Simulation summary

Crystal & Case & Theory & Remark & Result \\
\hline
freestanding (101)-oriented ZrO$_{2}$ thin film 8 cation layers thick, cut from the ferroelectric orthorhombic Pca2_1 phase & polar c axis, F⁻ adsorption on the positive face and H⁺ adsorption on the negative face, 1 of each per 37 Å² surface cell & r²SCAN+rVV10 & not checked against measurements; the bare film is only metastable & energy change from the bare film (per pair of charges put on the faces, taking up HF, negative if favorable) -3.938 eV \\
free-standing (101) slab of tetragonal (P42/nmc) Hf$_{0.5}$Zr$_{0.5}$O$_{2}$ with 5 cation layers & cations ordered in alternating Hf and Zr planes, 1 HCl added to each face of the 45 Å² surface cell, Miller indices for a 3.6 × 3.6 × 5.2 Å cell & one-shot HSE06 on r²SCAN+rVV10 orbitals and geometries & not checked against measurements; the bare film is only metastable & energy change from the bare film (per HCl taken up, negative if favorable) -1.936 eV \\